With HSE06 on r2SCAN geometries, we obtain for an O atom (bonded to 1 Ga and 3 Zn at 1.85 to 2.43 Å) in low-density amorphous InGaZnO4 (5.24 g/cm³) (defect-free, melt-quenched sample 3) (remark: such values missed their lab check; a learned potential made the glass) an electric quadrupole coupling constant C_Q of the O-17 nucleus of 4.19 MHz.